Relaxed structures from a DFT study of the reaction AlMe2* → AlMe* + Me* (further dissociation; following AlMe3 → AlMe2* + Me*; the grafted Al is bonded to three N and one Si of the surface) on bare β-Si3N4(0001)

They can include metastable forms, forms that only their symmetry keeps from distorting, and reference structures, such as a clean host or a free molecule. Many lattices were held, and may come from another functional. Learned potentials proposed many of the starting structures, and made any amorphous part.

A slab (1 Al, 3 C, 27 H, 60 N and 45 Si atoms), relaxed in r2SCAN+rVV10 with the first 60 atoms held:
136
Lattice="13.1581 0 0 -6.5791 11.3953 0 0 0 22.5" pbc="T T F"
H 10.907 0.976 6
H 6.859 1.361 6
H 1.971 1.461 6
H 4.328 4.775 6
H 0.28 5.159 6
H 8.55 5.26 6
H -2.251 8.573 6
H 6.859 8.958 6
H 1.971 9.058 6
H 4.546 1.866 6.36
H -0.657 2.727 6.36
H 9.269 3.005 6.359
H -2.033 5.664 6.36
H 5.922 6.525 6.36
H 2.689 6.803 6.359
H 4.546 9.463 6.36
H -0.657 10.323 6.36
H -3.89 10.602 6.359
N 8.772 0 7.197
Si 10.487 0.212 7.197
Si 7.731 1.379 7.197
Si 1.52 2.207 7.197
N -0.203 2.392 7.197
N 4.609 2.426 7.197
N 8.752 2.779 7.197
N 2.193 3.798 7.197
Si 3.908 4.011 7.197
Si 1.152 5.177 7.197
Si 8.099 6.006 7.197
N -1.97 6.225 7.197
N 6.376 6.191 7.197
N 2.173 6.577 7.197
N -4.386 7.597 7.197
Si -2.672 7.809 7.197
Si 7.731 8.975 7.197
Si 1.52 9.804 7.197
N -0.203 9.989 7.197
N 4.609 10.023 7.197
N -4.406 10.375 7.197
N 4.386 0 8.649
N 10.985 1.02 8.649
N 1.97 1.372 8.649
N 6.783 1.406 8.649
Si 5.059 1.591 8.649
Si -1.152 2.42 8.649
Si 9.251 3.586 8.649
N -2.193 3.799 8.649
N 4.406 4.818 8.649
N 0.203 5.205 8.649
N 8.549 5.171 8.649
Si -1.52 5.389 8.649
Si 5.427 6.218 8.649
Si 2.672 7.384 8.649
N 4.386 7.597 8.649
N -2.173 8.617 8.649
N 1.97 8.969 8.649
N 6.782 9.003 8.649
Si 5.059 9.188 8.649
Si -1.152 10.017 8.649
Si -3.908 11.183 8.649
N 8.78 0.014 10.114
Si 10.505 0.214 10.131
Si 7.749 1.411 10.074
Si 1.48 2.205 10.071
N -0.242 2.362 10.117
N 4.677 2.42 10.117
N 8.733 2.836 10.122
N 2.199 3.801 10.116
Si 3.927 3.963 10.063
Si 1.162 5.19 10.069
Si 8.075 6.01 10.078
N -1.947 6.204 10.11
N 6.34 6.175 10.109
N 2.175 6.604 10.102
N 8.76 7.593 10.123
Si -2.665 7.785 10.07
Si 7.75 9.024 10.119
Si 1.49 9.824 10.059
N -0.226 9.956 10.101
N 4.61 10.012 10.078
N -4.403 10.42 10.104
N 2.06 1.451 11.515
N 4.36 4.802 11.548
N 0.232 5.14 11.538
N -2.258 8.634 11.522
N 2 9.023 11.518
Si 5.107 9.237 11.519
N 4.418 0.003 11.563
N 6.843 1.311 11.55
Si 5.12 1.562 11.637
N 10.937 3.785 11.598
N 8.466 5.234 11.604
Si -1.514 5.367 11.638
Si 5.394 6.178 11.569
Si 2.595 7.41 11.602
N 6.812 9.016 11.579
Si -1.169 9.994 11.627
Si -3.877 11.203 11.627
N 11.007 0.902 11.65
Si -1.19 2.376 11.656
Si 9.214 3.615 11.672
N 4.369 7.591 11.708
Si 8.014 1.397 12.788
Si 1.375 2.322 12.788
Si 3.89 3.735 12.792
Si 1.379 5.223 12.782
Si 7.883 6.298 12.801
Si -2.74 7.587 12.763
Si 1.325 9.966 12.766
N 4.684 2.376 13.049
N -0.197 2.485 13.013
N -1.961 6.207 13.017
N 6.248 6.44 13.044
N 2.195 6.591 13.012
N 4.568 9.773 13.03
N -0.252 9.93 13.031
N -4.403 10.518 13.022
N 8.744 2.799 13.054
Si 7.78 9.22 13.1
Si 10.62 0.008 13.158
N -4.382 7.663 13.228
N 2.218 11.331 13.236
N 2.227 3.784 13.257
Al 4.814 7.934 13.681
C 11.11 0.826 14.73
H 10.742 1.853 14.772
C 6.956 9.136 14.777
H 12.19 0.847 14.871
H 6.277 9.955 15.005
H 6.543 8.189 15.143
C 4.052 7.436 15.391
H 2.983 7.662 15.404
H -5.305 9.274 15.397
H 10.646 0.255 15.543
H 4.149 6.361 15.577
H 4.521 7.96 16.229

A slab (1 Al, 3 C, 27 H, 60 N and 45 Si atoms), relaxed in r2SCAN+rVV10 with the first 60 atoms held:
136
Lattice="13.1581 0 0 -6.5791 11.3953 0 0 0 22.5" pbc="T T F"
H 10.907 0.976 6
H 6.859 1.361 6
H 1.971 1.461 6
H 4.328 4.775 6
H 0.28 5.159 6
H 8.55 5.26 6
H -2.251 8.573 6
H 6.859 8.958 6
H 1.971 9.058 6
H 4.546 1.866 6.36
H -0.657 2.727 6.36
H 9.268 3.005 6.359
H -2.033 5.664 6.36
H 5.922 6.525 6.36
H 2.69 6.803 6.359
H 4.546 9.463 6.36
H -0.657 10.323 6.36
H -3.89 10.602 6.359
N 8.772 0 7.197
Si 10.487 0.212 7.197
Si 7.731 1.378 7.197
Si 1.52 2.207 7.197
N -0.203 2.392 7.197
N 4.609 2.426 7.197
N 8.752 2.779 7.197
N 2.193 3.798 7.197
Si 3.908 4.011 7.197
Si 1.152 5.177 7.197
Si 8.099 6.006 7.197
N -1.97 6.225 7.197
N 6.376 6.19 7.197
N 2.173 6.577 7.197
N -4.386 7.597 7.197
Si -2.672 7.809 7.197
Si 7.731 8.975 7.197
Si 1.52 9.804 7.197
N -0.203 9.989 7.197
N 4.609 10.023 7.197
N -4.406 10.375 7.197
N 4.386 0 8.649
N 10.985 1.02 8.649
N 1.97 1.372 8.649
N 6.782 1.406 8.649
Si 5.059 1.591 8.649
Si -1.152 2.42 8.649
Si 9.251 3.586 8.649
N -2.193 3.798 8.649
N 4.406 4.818 8.649
N 0.203 5.205 8.649
N 8.549 5.171 8.649
Si -1.52 5.39 8.649
Si 5.427 6.218 8.649
Si 2.672 7.384 8.649
N 4.386 7.597 8.649
N -2.173 8.617 8.649
N 1.97 8.969 8.649
N 6.782 9.003 8.649
Si 5.059 9.188 8.649
Si -1.152 10.017 8.649
Si -3.908 11.183 8.649
N 8.78 0.015 10.114
Si 10.505 0.214 10.132
Si 7.749 1.411 10.074
Si 1.479 2.204 10.072
N -0.243 2.361 10.118
N 4.676 2.42 10.117
N 8.733 2.835 10.123
N 2.198 3.801 10.116
Si 3.926 3.963 10.063
Si 1.162 5.19 10.07
Si 8.075 6.011 10.078
N -1.947 6.205 10.111
N 6.339 6.174 10.109
N 2.175 6.603 10.103
N 8.76 7.594 10.123
Si -2.665 7.785 10.07
Si 7.749 9.024 10.119
Si 1.49 9.824 10.06
N -0.226 9.956 10.101
N 4.61 10.012 10.079
N -4.404 10.42 10.105
N 6.843 1.312 11.549
N 2.059 1.452 11.516
N 4.359 4.8 11.548
N 0.233 5.14 11.539
N -2.258 8.634 11.522
N 2 9.023 11.518
Si 5.107 9.235 11.52
N 4.417 0.003 11.561
Si 5.12 1.561 11.636
N 10.937 3.785 11.599
N 8.466 5.234 11.604
Si -1.514 5.368 11.639
Si 5.394 6.176 11.569
Si 2.594 7.41 11.604
N 6.812 9.015 11.58
Si -1.17 9.995 11.626
Si -3.878 11.204 11.627
N 11.006 0.902 11.651
Si -1.19 2.376 11.657
Si 9.214 3.615 11.672
N 4.369 7.59 11.708
Si 8.013 1.397 12.788
Si 1.374 2.323 12.788
Si 3.89 3.734 12.792
Si 1.379 5.225 12.783
Si 7.884 6.299 12.8
Si -2.74 7.588 12.763
Si 1.324 9.965 12.767
N 4.681 2.374 13.049
N -0.198 2.486 13.014
N -1.961 6.208 13.017
N 6.249 6.44 13.043
N 2.194 6.593 13.014
N 4.567 9.77 13.031
N -0.254 9.933 13.03
N -4.403 10.518 13.021
N 8.743 2.799 13.054
Si 7.78 9.221 13.1
Si 10.618 0.005 13.158
N -4.382 7.664 13.228
N 2.218 11.331 13.234
N 2.227 3.785 13.258
Al 4.817 7.928 13.682
C 11.108 0.821 14.732
H 10.729 1.843 14.782
C 6.955 9.139 14.775
H 12.189 0.853 14.866
H 6.27 9.953 15
H 6.549 8.19 15.143
C 4.062 7.405 15.388
H -5.307 9.285 15.396
H 10.656 0.239 15.545
H 4.043 6.315 15.495
H 3.024 7.742 15.461
H 4.609 7.812 16.243

A slab (1 Al, 3 C, 27 H, 60 N and 45 Si atoms), relaxed in r2SCAN+rVV10 with the first 60 atoms held:
136
Lattice="13.1581 0 0 -6.5791 11.3953 0 0 0 22.5" pbc="T T F"
H 10.907 0.976 6
H 6.859 1.361 6
H 1.971 1.461 6
H 4.328 4.775 6
H 0.28 5.159 6
H 8.55 5.26 6
H -2.251 8.573 6
H 6.859 8.958 6
H 1.971 9.058 6
H 4.546 1.866 6.36
H -0.657 2.727 6.36
H 9.268 3.005 6.359
H -2.033 5.664 6.36
H 5.922 6.525 6.36
H 2.69 6.803 6.359
H 4.546 9.463 6.36
H -0.657 10.323 6.36
H -3.89 10.602 6.359
N 8.772 0 7.197
Si 10.487 0.212 7.197
Si 7.731 1.378 7.197
Si 1.52 2.207 7.197
N -0.203 2.392 7.197
N 4.609 2.426 7.197
N 8.752 2.779 7.197
N 2.193 3.798 7.197
Si 3.908 4.011 7.197
Si 1.152 5.177 7.197
Si 8.099 6.006 7.197
N -1.97 6.225 7.197
N 6.376 6.19 7.197
N 2.173 6.577 7.197
N -4.386 7.597 7.197
Si -2.672 7.809 7.197
Si 7.731 8.975 7.197
Si 1.52 9.804 7.197
N -0.203 9.989 7.197
N 4.609 10.023 7.197
N -4.406 10.375 7.197
N 4.386 0 8.649
N 10.985 1.02 8.649
N 1.97 1.372 8.649
N 6.782 1.406 8.649
Si 5.059 1.591 8.649
Si -1.152 2.42 8.649
Si 9.251 3.586 8.649
N -2.193 3.798 8.649
N 4.406 4.818 8.649
N 0.203 5.205 8.649
N 8.549 5.171 8.649
Si -1.52 5.39 8.649
Si 5.427 6.218 8.649
Si 2.672 7.384 8.649
N 4.386 7.597 8.649
N -2.173 8.617 8.649
N 1.97 8.969 8.649
N 6.782 9.003 8.649
Si 5.059 9.188 8.649
Si -1.152 10.017 8.649
Si -3.908 11.183 8.649
N 8.78 0.015 10.115
Si 10.506 0.214 10.132
Si 7.748 1.411 10.075
Si 1.479 2.205 10.071
N -0.242 2.362 10.117
N 4.677 2.42 10.117
N 8.732 2.836 10.123
N 2.198 3.801 10.116
Si 3.926 3.964 10.064
Si 1.162 5.19 10.069
Si 8.075 6.011 10.078
N -1.947 6.205 10.11
N 6.34 6.175 10.109
N 2.175 6.604 10.103
N 8.761 7.594 10.123
Si -2.664 7.785 10.07
Si 7.749 9.024 10.119
Si 1.49 9.824 10.06
N -0.226 9.957 10.101
N 4.61 10.012 10.079
N -4.403 10.42 10.105
N 2.059 1.452 11.514
N 4.359 4.803 11.548
N 0.233 5.14 11.538
N -2.257 8.635 11.522
N 2 9.023 11.518
Si 5.106 9.235 11.52
N 4.417 0.004 11.563
N 6.843 1.311 11.551
Si 5.12 1.562 11.638
N 10.937 3.786 11.599
N 8.466 5.235 11.604
Si -1.514 5.369 11.638
Si 5.395 6.178 11.569
Si 2.595 7.411 11.603
N 6.812 9.015 11.58
Si -1.169 9.995 11.627
Si -3.878 11.204 11.627
N 11.007 0.903 11.651
Si -1.19 2.377 11.657
Si 9.214 3.616 11.672
N 4.369 7.59 11.708
Si 8.014 1.398 12.789
Si 1.375 2.325 12.786
Si 3.89 3.737 12.792
Si 1.377 5.226 12.783
Si 7.883 6.298 12.802
Si -2.74 7.588 12.764
Si 1.326 9.967 12.767
N 4.683 2.377 13.05
N -0.197 2.486 13.013
N -1.959 6.209 13.017
N 6.248 6.44 13.044
N 2.193 6.594 13.014
N 4.565 9.77 13.03
N -0.252 9.934 13.031
N -4.405 10.52 13.021
N 8.744 2.799 13.054
Si 7.78 9.221 13.1
Si 10.62 0.007 13.158
N -4.383 7.664 13.228
N 2.219 11.333 13.237
N 2.227 3.787 13.256
Al 4.813 7.93 13.682
C 11.114 0.824 14.73
H 10.735 1.847 14.779
C 6.955 9.137 14.776
H 12.195 0.855 14.863
H 6.263 9.947 15
H 6.556 8.183 15.141
C 4.057 7.412 15.389
H 3.005 7.705 15.441
H -5.31 9.288 15.398
H 10.663 0.244 15.544
H 4.084 6.326 15.524
H 4.574 7.863 16.241

A slab (1 Al, 3 C, 27 H, 60 N and 45 Si atoms), relaxed in r2SCAN+rVV10 with the first 60 atoms held:
136
Lattice="13.1581 0 0 -6.5791 11.3953 0 0 0 22.5" pbc="T T F"
H 10.907 0.976 6
H 6.859 1.361 6
H 1.971 1.461 6
H 4.328 4.775 6
H 0.28 5.159 6
H 8.55 5.26 6
H -2.251 8.573 6
H 6.859 8.958 6
H 1.971 9.058 6
H 4.546 1.866 6.36
H -0.657 2.727 6.36
H 9.268 3.005 6.359
H -2.033 5.664 6.36
H 5.922 6.525 6.36
H 2.69 6.803 6.359
H 4.546 9.463 6.36
H -0.657 10.323 6.36
H -3.89 10.602 6.359
N 8.772 0 7.197
Si 10.487 0.212 7.197
Si 7.731 1.378 7.197
Si 1.52 2.207 7.197
N -0.203 2.392 7.197
N 4.609 2.426 7.197
N 8.752 2.779 7.197
N 2.193 3.798 7.197
Si 3.908 4.011 7.197
Si 1.152 5.177 7.197
Si 8.099 6.006 7.197
N -1.97 6.225 7.197
N 6.376 6.19 7.197
N 2.173 6.577 7.197
N -4.386 7.597 7.197
Si -2.672 7.809 7.197
Si 7.731 8.975 7.197
Si 1.52 9.804 7.197
N -0.203 9.989 7.197
N 4.609 10.023 7.197
N -4.406 10.375 7.197
N 4.386 0 8.649
N 10.985 1.02 8.649
N 1.97 1.372 8.649
N 6.782 1.406 8.649
Si 5.059 1.591 8.649
Si -1.152 2.42 8.649
Si 9.251 3.586 8.649
N -2.193 3.798 8.649
N 4.406 4.818 8.649
N 0.203 5.205 8.649
N 8.549 5.171 8.649
Si -1.52 5.39 8.649
Si 5.427 6.218 8.649
Si 2.672 7.384 8.649
N 4.386 7.597 8.649
N -2.173 8.617 8.649
N 1.97 8.969 8.649
N 6.782 9.003 8.649
Si 5.059 9.188 8.649
Si -1.152 10.017 8.649
Si -3.908 11.183 8.649
N 6.407 6.186 10.036
N 8.782 0.011 10.118
Si 10.52 0.199 10.14
Si 7.75 1.413 10.077
Si 1.484 2.2 10.074
N -0.235 2.392 10.11
N 4.652 2.414 10.114
N 8.74 2.84 10.124
N 2.185 3.809 10.135
Si 3.918 3.957 10.093
Si 1.156 5.192 10.074
Si 8.137 6.033 10.06
N -1.931 6.22 10.117
N 2.172 6.602 10.1
N -4.386 7.618 10.125
Si -2.656 7.803 10.079
Si 7.726 9.035 10.138
Si 1.479 9.834 10.053
N -0.234 9.954 10.104
N 4.618 9.987 10.108
N -4.417 10.423 10.108
Si 5.466 6.13 11.411
N 6.82 1.328 11.529
N 2.063 1.437 11.512
Si 2.618 7.459 11.528
N -2.272 8.643 11.538
N 1.965 9.017 11.521
N 10.978 0.98 11.623
Si -1.181 2.411 11.646
N -2.202 3.832 11.608
N 4.398 4.801 11.556
N 0.284 5.281 11.599
N 8.477 5.256 11.581
N 6.785 8.975 11.604
Si 5.074 9.231 11.633
Si -1.172 10 11.642
Si -3.885 11.183 11.642
N -2.171 11.394 11.579
Si 5.088 1.575 11.65
Si 9.226 3.634 11.663
Si -1.505 5.417 11.67
N 4.384 7.532 11.654
Si 7.947 1.475 12.793
Si 1.416 2.366 12.756
Si 1.472 5.198 12.795
Si 7.853 6.269 12.794
Si -2.796 7.609 12.776
Si 1.341 10.026 12.769
N -0.157 2.549 12.977
Si 4.078 3.87 13.036
N -1.982 6.247 13.041
N 6.196 6.282 12.982
N 2.431 6.561 13.033
N -0.236 9.922 13.031
N 4.414 9.871 13.001
N -4.412 10.465 13.022
Si 10.57 0.089 13.132
N 4.752 2.406 13.054
N 8.694 2.874 13.051
Si 7.71 9.21 13.132
N 8.743 0.032 13.239
N 2.289 3.787 13.237
N 8.713 7.637 13.254
Al 4.316 6.707 13.41
C 11.076 0.958 14.679
H 10.739 1.996 14.692
C 4.513 4.861 14.688
C 6.79 9.131 14.748
H 12.156 0.948 14.822
H 5.557 4.639 14.905
H 6.164 8.242 14.885
H 6.166 10.008 14.906
H 4.347 5.876 15.156
H 3.859 4.286 15.355
H 10.598 0.425 15.51
H 7.575 9.101 15.513

A slab (1 Al, 3 C, 27 H, 60 N and 45 Si atoms), relaxed in r2SCAN+rVV10 with the first 60 atoms held:
136
Lattice="13.1581 0 0 -6.5791 11.3953 0 0 0 22.5" pbc="T T F"
H 10.907 0.976 6
H 6.859 1.361 6
H 1.971 1.461 6
H 4.328 4.775 6
H 0.28 5.159 6
H 8.55 5.26 6
H -2.251 8.573 6
H 6.859 8.958 6
H 1.971 9.058 6
H 4.546 1.866 6.36
H -0.657 2.727 6.36
H 9.268 3.005 6.359
H -2.033 5.664 6.36
H 5.922 6.525 6.36
H 2.69 6.803 6.359
H 4.546 9.463 6.36
H -0.657 10.323 6.36
H -3.89 10.602 6.359
N 8.772 0 7.197
Si 10.487 0.212 7.197
Si 7.731 1.378 7.197
Si 1.52 2.207 7.197
N -0.203 2.392 7.197
N 4.609 2.426 7.197
N 8.752 2.779 7.197
N 2.193 3.798 7.197
Si 3.908 4.011 7.197
Si 1.152 5.177 7.197
Si 8.099 6.006 7.197
N -1.97 6.225 7.197
N 6.376 6.19 7.197
N 2.173 6.577 7.197
N -4.386 7.597 7.197
Si -2.672 7.809 7.197
Si 7.731 8.975 7.197
Si 1.52 9.804 7.197
N -0.203 9.989 7.197
N 4.609 10.023 7.197
N -4.406 10.375 7.197
N 4.386 0 8.649
N 10.985 1.02 8.649
N 1.97 1.372 8.649
N 6.782 1.406 8.649
Si 5.059 1.591 8.649
Si -1.152 2.42 8.649
Si 9.251 3.586 8.649
N -2.193 3.798 8.649
N 4.406 4.818 8.649
N 0.203 5.205 8.649
N 8.549 5.171 8.649
Si -1.52 5.39 8.649
Si 5.427 6.218 8.649
Si 2.672 7.384 8.649
N 4.386 7.597 8.649
N -2.173 8.617 8.649
N 1.97 8.969 8.649
N 6.782 9.003 8.649
Si 5.059 9.188 8.649
Si -1.152 10.017 8.649
Si -3.908 11.183 8.649
Si 1.473 9.85 10.037
N 8.781 0.027 10.111
Si 10.506 0.222 10.132
Si 7.742 1.426 10.079
Si 1.486 2.201 10.076
N -0.244 2.367 10.123
N 4.668 2.408 10.109
N 8.745 2.846 10.136
N 2.188 3.806 10.125
Si 3.933 3.953 10.115
Si 1.157 5.183 10.085
Si 8.091 6.012 10.078
N -1.923 6.202 10.13
N 6.37 6.179 10.074
N 2.16 6.598 10.083
N 8.764 7.596 10.132
Si -2.656 7.78 10.075
Si 7.756 9.037 10.12
N -0.236 9.953 10.102
N 4.609 10.026 10.072
N -4.409 10.43 10.11
N 6.832 1.299 11.541
N 2.067 1.464 11.521
Si 5.384 6.133 11.469
Si 2.62 7.473 11.477
N 4.383 7.592 11.464
N -2.277 8.626 11.529
N 1.961 9.033 11.491
Si 5.123 9.232 11.49
Si 5.083 1.565 11.647
N -2.186 3.802 11.628
N 4.401 4.772 11.581
N 8.416 5.243 11.634
N 0.334 5.314 11.642
N 6.811 9.053 11.585
Si -1.195 9.99 11.626
Si -3.884 11.215 11.645
N -2.172 11.384 11.551
N 11.028 0.86 11.678
Si -1.161 2.366 11.686
Si 9.232 3.632 11.69
Si -1.47 5.398 11.692
Si 7.985 1.406 12.783
Si 1.442 2.445 12.755
Si 1.581 5.323 12.825
Si 7.796 6.337 12.798
Si -2.794 7.597 12.772
Si 1.288 9.97 12.751
N 4.701 2.36 13.032
N -0.14 2.5 13.006
N -2 6.228 13.045
N 6.137 6.509 12.993
N 2.511 6.722 13.041
N 4.432 9.619 13.024
N -0.281 9.904 13.036
N -4.388 10.499 13.035
N 8.762 2.783 13.054
Si 4.133 3.877 13.129
Si 7.747 9.245 13.127
N 8.715 7.67 13.25
N 2.19 11.322 13.235
Si 3.996 11.332 13.156
N 2.302 3.86 13.252
Al 4.455 7.682 13.349
C 11.148 0.735 14.707
C 4.599 4.712 14.738
H 12.233 0.815 14.763
H 10.739 1.747 14.767
C 6.834 9.178 14.759
H 5.676 4.738 14.898
H 4.184 5.713 14.927
H 6.21 10.049 14.938
H 6.257 8.267 14.981
H 4.157 4.06 15.502
H 7.65 9.189 15.494
H 10.773 0.153 15.556

A slab (1 Al, 3 C, 27 H, 60 N and 45 Si atoms), relaxed in r2SCAN+rVV10 with the first 60 atoms held:
136
Lattice="13.1581 0 0 -6.5791 11.3953 0 0 0 22.5" pbc="T T F"
H 10.907 0.976 6
H 6.859 1.361 6
H 1.971 1.461 6
H 4.328 4.775 6
H 0.28 5.159 6
H 8.55 5.26 6
H -2.251 8.573 6
H 6.859 8.958 6
H 1.971 9.058 6
H 4.546 1.866 6.36
H -0.657 2.727 6.36
H 9.268 3.005 6.359
H -2.033 5.664 6.36
H 5.922 6.525 6.36
H 2.69 6.803 6.359
H 4.546 9.463 6.36
H -0.657 10.323 6.36
H -3.89 10.602 6.359
N 8.772 0 7.197
Si 10.487 0.212 7.197
Si 7.731 1.378 7.197
Si 1.52 2.207 7.197
N -0.203 2.392 7.197
N 4.609 2.426 7.197
N 8.752 2.779 7.197
N 2.193 3.798 7.197
Si 3.908 4.011 7.197
Si 1.152 5.177 7.197
Si 8.099 6.006 7.197
N -1.97 6.225 7.197
N 6.376 6.19 7.197
N 2.173 6.577 7.197
N -4.386 7.597 7.197
Si -2.672 7.809 7.197
Si 7.731 8.975 7.197
Si 1.52 9.804 7.197
N -0.203 9.989 7.197
N 4.609 10.023 7.197
N -4.406 10.375 7.197
N 4.386 0 8.649
N 10.985 1.02 8.649
N 1.97 1.372 8.649
N 6.782 1.406 8.649
Si 5.059 1.591 8.649
Si -1.152 2.42 8.649
Si 9.251 3.586 8.649
N -2.193 3.798 8.649
N 4.406 4.818 8.649
N 0.203 5.205 8.649
N 8.549 5.171 8.649
Si -1.52 5.39 8.649
Si 5.427 6.218 8.649
Si 2.672 7.384 8.649
N 4.386 7.597 8.649
N -2.173 8.617 8.649
N 1.97 8.969 8.649
N 6.782 9.003 8.649
Si 5.059 9.188 8.649
Si -1.152 10.017 8.649
Si -3.908 11.183 8.649
Si 1.52 2.241 10.029
N 8.755 0.004 10.103
Si 10.467 0.205 10.099
Si 7.731 1.398 10.076
N -0.208 2.37 10.109
N 4.634 2.41 10.112
N 8.743 2.818 10.112
N 2.213 3.819 10.123
Si 3.95 3.992 10.079
Si 1.181 5.215 10.064
Si 8.075 5.995 10.072
N -1.916 6.216 10.119
N 6.349 6.157 10.114
N 2.178 6.615 10.117
N 8.769 7.578 10.098
Si -2.668 7.787 10.067
Si 7.731 8.964 10.102
Si 1.488 9.794 10.132
N -0.238 9.966 10.11
N 4.649 10.034 10.106
N -4.445 10.401 10.103
N 2.119 1.456 11.447
N 10.869 1.079 11.539
N 6.75 1.336 11.522
N 0.236 5.061 11.536
N 8.663 5.231 11.531
N -2.299 8.67 11.511
Si 5.033 1.555 11.634
Si -1.191 2.384 11.573
N 4.362 4.85 11.553
Si -1.492 5.391 11.641
Si 2.677 7.446 11.631
N 6.812 8.881 11.561
N 2.013 9.023 11.587
Si 5.099 9.217 11.598
Si -3.934 11.182 11.583
N -2.241 11.36 11.65
Si 9.245 3.574 11.65
N -2.158 3.789 11.688
Si 5.447 6.246 11.651
N 4.402 7.641 11.667
Si -1.137 9.998 11.653
Si 1.501 2.34 12.719
Si 7.922 1.382 12.751
Si 3.865 3.826 12.797
Si 1.352 5.284 12.777
Si 8.01 6.187 12.767
Si -2.63 7.606 12.773
N -0.086 1.886 12.901
N 4.993 10.364 12.896
N -4.91 10.628 12.923
Al 6.539 11.387 12.865
N 4.494 2.369 13.028
N 8.687 2.78 13.005
N -1.832 6.239 13.042
N 6.425 6.19 13.016
N 2.272 6.553 13.009
N -0.271 9.875 13.034
Si 10.427 0.27 13.081
Si 7.693 8.966 13.1
Si 1.37 9.731 13.107
N 2.142 11.354 13.131
N -4.287 7.627 13.204
N 2.153 3.811 13.259
H 10.833 2.241 14.573
H 5.824 8.281 14.591
H 3.133 8.769 14.594
C 10.871 1.156 14.667
C 6.756 8.834 14.704
C 2.061 8.98 14.658
H 1.553 8.058 14.937
H 11.841 0.88 15.095
H 6.521 9.803 15.156
H 10.105 0.858 15.392
H 7.393 8.287 15.407
H 1.905 9.721 15.45

A slab (1 Al, 3 C, 27 H, 60 N and 45 Si atoms), relaxed in r2SCAN+rVV10 with the first 60 atoms held:
136
Lattice="13.1581 0 0 -6.5791 11.3953 0 0 0 22.5" pbc="T T F"
H 10.907 0.976 6
H 6.859 1.361 6
H 1.971 1.461 6
H 4.328 4.775 6
H 0.28 5.159 6
H 8.55 5.26 6
H -2.251 8.573 6
H 6.859 8.958 6
H 1.971 9.058 6
H 4.546 1.866 6.36
H -0.657 2.727 6.36
H 9.268 3.005 6.359
H -2.033 5.664 6.36
H 5.922 6.525 6.36
H 2.69 6.803 6.359
H 4.546 9.463 6.36
H -0.657 10.323 6.36
H -3.89 10.602 6.359
N 8.772 0 7.197
Si 10.487 0.212 7.197
Si 7.731 1.378 7.197
Si 1.52 2.207 7.197
N -0.203 2.392 7.197
N 4.609 2.426 7.197
N 8.752 2.779 7.197
N 2.193 3.798 7.197
Si 3.908 4.011 7.197
Si 1.152 5.177 7.197
Si 8.099 6.006 7.197
N -1.97 6.225 7.197
N 6.376 6.19 7.197
N 2.173 6.577 7.197
N -4.386 7.597 7.197
Si -2.672 7.809 7.197
Si 7.731 8.975 7.197
Si 1.52 9.804 7.197
N -0.203 9.989 7.197
N 4.609 10.023 7.197
N -4.406 10.375 7.197
N 4.386 0 8.649
N 10.985 1.02 8.649
N 1.97 1.372 8.649
N 6.782 1.406 8.649
Si 5.059 1.591 8.649
Si -1.152 2.42 8.649
Si 9.251 3.586 8.649
N -2.193 3.798 8.649
N 4.406 4.818 8.649
N 0.203 5.205 8.649
N 8.549 5.171 8.649
Si -1.52 5.39 8.649
Si 5.427 6.218 8.649
Si 2.672 7.384 8.649
N 4.386 7.597 8.649
N -2.173 8.617 8.649
N 1.97 8.969 8.649
N 6.782 9.003 8.649
Si 5.059 9.188 8.649
Si -1.152 10.017 8.649
Si -3.908 11.183 8.649
Si 3.892 3.949 10.04
Si 1.47 9.837 10.044
N 8.779 0.018 10.116
Si 10.508 0.216 10.132
Si 7.752 1.422 10.074
Si 1.472 2.195 10.08
N -0.253 2.358 10.129
N 4.663 2.415 10.108
N 8.745 2.843 10.133
N 2.166 3.795 10.115
Si 1.133 5.193 10.136
Si 8.09 6.009 10.083
N -1.929 6.204 10.122
N 6.366 6.169 10.079
N 2.169 6.581 10.076
N 8.763 7.596 10.133
Si -2.657 7.779 10.073
Si 7.754 9.037 10.126
N -0.243 9.961 10.107
N 4.611 10.023 10.074
N -4.413 10.439 10.116
N 4.39 7.592 11.449
N 6.842 1.308 11.543
N 2.059 1.48 11.544
N 4.353 4.793 11.49
Si 5.377 6.144 11.473
Si 2.62 7.426 11.484
N -2.295 8.639 11.528
N 1.95 8.998 11.487
Si 5.116 9.218 11.494
N 4.405 0.013 11.58
Si 5.116 1.57 11.634
N -2.193 3.807 11.618
N 8.392 5.231 11.639
N 6.804 9.04 11.588
Si -1.202 9.992 11.634
N 11.022 0.858 11.678
Si -1.181 2.37 11.686
Si 9.231 3.635 11.69
Si -1.462 5.407 11.689
N 0.327 5.353 11.683
Si -3.895 11.221 11.656
Si 1.292 9.941 12.75
Si 8.011 1.39 12.778
Si 1.402 2.466 12.769
Si 3.899 3.75 12.757
Si 7.752 6.302 12.82
Si -2.853 7.6 12.752
N 4.724 2.412 13.036
N -0.175 2.496 13.022
N -2.091 6.218 13.014
N 6.082 6.415 13.036
N 4.415 9.614 13.018
N -0.278 9.908 13.037
N -4.392 10.481 13.034
N 8.776 2.771 13.053
N 2.575 6.729 13.063
Si 7.724 9.239 13.132
N 2.283 3.886 13.24
Si 1.347 5.439 13.17
N 8.659 7.656 13.245
N 2.191 11.303 13.228
Si 3.995 11.322 13.153
Al 4.306 7.677 13.341
C 11.135 0.725 14.709
C 0.387 5.557 14.729
H 12.22 0.808 14.775
H 10.721 1.735 14.768
H -0.353 4.757 14.792
H -0.133 6.513 14.806
C 6.814 9.187 14.762
H 6.184 10.054 14.939
H 6.241 8.274 14.973
H 7.63 9.203 15.497
H 10.755 0.138 15.553
H 1.09 5.458 15.563
